| Formula | Space group | Case | Method | Remark | Result |
|---|---|---|---|---|---|
| ZnCa$_3$ (010) surface | Pnma | 9.9 Å film | r²SCAN+rVV10 | - | surface energy 0.63 J m⁻² |
| PtAuAg2 | P-6m2 | (11-20) surface, 4.2 Å film | MS-PBEl | doubtful | density of states N(E) averaged over approximately E$_F$ ± 0.2 eV 0.607 states/eV per atom |
| CoRuHfSc (110) surface | P4mm | 6.7 Å film | DFT-HSE06 | - | density of states N(E) averaged over approximately E$_F$ ± 0.2 eV 0.516 states/eV per atom; spin polarization around the Fermi energy -9.21 %; maximum site-projected spin moment 1.632 μB |
| Nb$_2$TiGe$_6$ (001) surface | C222 | 13.5 Å film | DFT-r2SCAN | - | density of states N(E) averaged over approximately E$_F$ ± 0.2 eV 0.659 states/eV per atom |
| HgSnBi2 | Fm-3m | Al substituting for Sn, 1 in 8 | DFT (LDA) | doubtful | substitutional energy -0.12 eV |
| Ca$_2$Sb$_2$O$_2$Se$_3$ | C2/m | - | DFT-HSE06 | - | calculated VBM–CBM gap 0.66 eV |
| PbLi$_2$GeCl$_6$ | R3 | Ni atom occupying a Li lattice site (NiLi) (site 1 of 2), 1 in 6 | DFT-r2SCAN | - | cell spin magnetic moment 1 μB; maximum site-projected spin moment 1.003 μB |
| Cr16CoNi | C2/m | - | DFT-r2SCAN | doubtful | ρ 7.737 g/cm^3; mean NN distance 2.435 Å; cell length a 8.946 Å; lattice parameter b 8.486 Å; lattice parameter c 5.660 Å; interaxial angle β in the conventional cell 108.5 ° |
| ZnMg$_5$Ni$_4$Sr$_2$ | Cmmm | - | PET-OMat-S (machine-learned potential) | - | average volume per atom 20.1 Å3/atom |
| TiLu$_2$O$_5$ | C2/c | neutral O vacancy (VO) (site 2 of 3), 32-atom cell | N12-SX | - | calculated widest DOS gap near the Fermi level E$_F$ 2.681 eV; calculated HOMO-LUMO energy gap ΔE$_{HL}$ 1.264 eV |
| Al$_2$Ta$_3$Zr$_3$C$_4$ | P3m1 | Sn atom occupying an Al lattice site (SnAl) (next to 6 Al, 3 Ta and 3 Zr), 1 in 6 | optB88-vdW | - | density of states N(E) averaged over approximately E$_F$ ± 0.4 eV 0.321 states/eV per atom |
| Ga$_2$Zn$_3$Ge$_3$N$_8$ | Cmm2 | - | DFT-HSE06 | - | density of states N(E) averaged over approximately E$_F$ ± 0.4 eV 0.004 states/eV per atom |
| GaAgSTe | I2$_1$2$_1$2$_1$ | - | DD-r²SCANH | - | calculated widest DOS gap near the Fermi level E$_F$ 1.757 eV; calculated HOMO-LUMO energy gap ΔE$_{HL}$ 1.757 eV |
| SrAgZnSi2 | I-4m2 | (100) surface, 8.5 Å film | BLYP | doubtful: it includes the strain energy of another functional's geometry | surface energy 0.58 J m⁻² |
| MgCd4S5 | I-4m2 | neutral S vacancy (site 2 of 3), 30-atom cell, from the pure elements | DFT-HSE06 | doubtful: it includes the strain energy of another functional's geometry | E$_{form}$ 2.69 eV |
| Au$_3$CuZrLi | R3m | - | MACE-MPA-0 (machine-learned potential) | doubtful: the cell and its end members may not have kept one structure | formation energy referenced to the F-43m phases of LiZrCu$_4$ and LiZrAu$_4$ -62.54 meV per atom |